First-principles data

PET-OMat-S (machine-learned potential) predicts that Hf2SiO [P63/mmc] (+1% biaxial strain in the (0001) plane) has an energy relative to the unstrained cell of 2.209 meV/atom and a mean in-plane stress, positive in tension of 2.182 GPa.

MS2 predicts that InAlPAs [R3m] (-0.5% (0001) biaxial strain) has an energy relative to the unstrained cell of 0.617 meV/atom and a mean in-plane stress, positive in tension of -0.817 GPa.

MS2 gives Ge2Si [I41/amd] (+2% biaxial strain in the (110) plane, other dimensions held) an energy relative to the unstrained cell of 10.04 meV/atom and a mean in-plane stress, positive in tension of 3.596 GPa.

DFT (r2SCAN) predicts that HgCdC4N4S4 [I-4] (+3% uniaxial strain along [100]) has an energy relative to the unstrained cell of 1.103 meV/atom and a uniaxial stress, positive in tension of 0.564 GPa.

PET-OMat-S (machine-learned potential) gives BaIrNiCu [R3m] (+0.8% (0001) biaxial strain) an energy relative to the unstrained cell of 2.086 meV/atom and a mean in-plane stress, positive in tension of 1.953 GPa.

r2SCAN+D3(BJ)-ATM gives Ca$_{3}$N$_{2}$ [P-3m1] (-1.2% (10-10) biaxial strain) an energy relative to the unstrained cell of 0.859 meV/atom and a mean in-plane stress, positive in tension of -0.671 GPa.

DFT (r2SCAN) predicts that clausthalite (PbSe) (uniaxially strained by -3.6% along [111], zero transverse strain) has an energy relative to the unstrained cell of 9.282 meV/atom and a uniaxial stress, positive in tension of -2.839 GPa.

DFT-PBEsol predicts that Ga4AlSb5 [Imm2] (+2.25% shear strain between [001] and [010]) has an energy relative to the unstrained cell of 1.760 meV/atom and a shear stress of 0.874 GPa.